orthorhombic HfVRe in Imma was studied in PBEsol, where its volume per atom equals 16.2 A^3/atom.